Calculated properties

With G0W0@ωB97X-D3(BJ)//ωB97X-D3(BJ), we obtain for gaseous Ru(CO)4(NH3) (name: amminetetracarbonylruthenium) (remark: not checked against measurements) a binding energy of occupied level 1 (counted from the highest, with levels of like energy grouped) of 7.7 eV, a binding energy of occupied level 2 (counted from the highest, with levels of like energy grouped) of 9.4 eV, a binding energy of occupied level 3 (counted from the highest, with levels of like energy grouped) of 13.3 eV, a binding energy of occupied level 4 (counted from the highest, with levels of like energy grouped) of 14.5 eV, a binding energy of occupied level 5 (counted from the highest, with levels of like energy grouped) of 15.2 eV and a binding energy of occupied level 6 (counted from the highest, with levels of like energy grouped) of 15.7 eV.
With RPBE//r2SCAN+rVV10, we obtain for the etch step (*Ge)(*GeF)GeF2 + F(g) → (*GeF)GeF3 + *Ge• (F• breaking the Ge-Ge back bond; once the site has reacted with 1 F2) on Ge(110) with one F on each top Ge atom (lateral cell area of 1.36 nm²) (remark: not checked against measurements) a reaction energy (from the separated reactants to the product) of -3.29 eV and a reaction energy (from the separated reactants to the product, at the best site found) of -3.69 eV.
With r2SCAN+rVV10, we obtain for tetragonal-phase HfO2 (P42/nmc) with substitutional carbon on 3.12% of the anion sublattice and 3.12% of oxygen sites left empty as compensating vacancies (Hf32C2O60 cell at its equilibrium lattice parameters) (remark: not checked against measurements; the tetragonal cell is distorted, and is tetragonal only on average) a computed band gap (counting any defect levels) of 2.9 eV.
With harmonic transition-state theory on r2SCAN+rVV10//rev-vdW-DF2, we obtain for the reaction Al(iPr-amd)(CH3)2* → Al(CH3)2* + iPr-amd* on Al/Cu-terminated η2-CuAl(001) (axes b < c < a) (iPr-amd: N,N'-diisopropylacetamidinate) (remark: the same calculation in rev-vdW-DF2 missed its lab check on barriers) a log10 of the forward rate constant in s⁻¹ (200 °C) of 13.0, a log10 of the forward rate constant in s⁻¹ (300 °C) of 13.1, a log10 of the forward rate constant in s⁻¹ (400 °C) of 13.1, a log10 of the backward rate constant in s⁻¹ (300 °C, per site at unit coverages) of 6.3 and a log10 of the reaction probability per collision from the gas (300 °C) of 0.0.
With optB86b-vdW, we obtain for a parallel bilayer of MoSi2N4 in AbBcBbA BcCaCcB stacking (at -4% biaxial strain, sites lettered from the bottom, anions in capitals) (remark: not checked against measurements) a computed band gap of 2.6 eV.
With r2SCAN with a full core hole, we obtain for an O atom (neighbours Zn at 1.96 Å (which has 4 O), Zn at 1.98 Å (4 O), In at 2.09 Å (5 O), In at 2.28 Å (6 O)) in amorphous In-Zn oxide (In:Zn = 1:1) (defect-free, quenched sample 7, 1 eV broadening, energy scale calibrated to ZnO's measured peak) (remark: not checked against measurements; a learned potential made the glass) a peak cross-section of the O K-edge absorption (1st of 2 peaks) of 0.87 Mb and a peak cross-section of the O K-edge absorption (2nd of 2 peaks) of 0.98 Mb.
With DFT (r2SCAN), we obtain for an In atom (bonded to 6 O; 3.71 Å from the defect) at interstitial H (charge -1; as H on metal; nearest metals In at 1.8 Å, In at 1.9 Å, Ga at 2.9 Å, Ga at 3.0 Å and Ga at 3.1 Å) in non-crystalline In–Ga–Zn oxide with [In]:[Ga]:[Zn] = 3:2:1 (remark: not checked against measurements; a learned potential made the glass; usually not the lowest form at this charge; includes a lasting rearrangement of the glass; without the cell's charged background, about 0.2 eV higher per unit of positive charge; with the core hole its sign may differ) an initial-state In 1s binding-energy shift (relative to its element's mean in the defect-free film) of 0.18 eV and an initial-state In 1s binding-energy shift (relative to the same atom without the defect) of 0.06 eV.
Calculations on C-site N near the boundary between SiO2 and polar-face 4H-SiC (Si-coordinated site (CN = 4) in 4H-SiC, d = 1.5 Å from interface 1, (0001) Si face in contact with SiO2) with HISS (remark: one site in one model; one charge is only metastable; the same calculation in HSE06 missed its lab check) yield a transition level above valence band of 4H-SiC (0/-1) of 3.92 eV.